According to r²SCAN+U, triclinic Cs2V2O(PO4)2 [P-1, #2] has an average electron effective mass of 5.20 m0.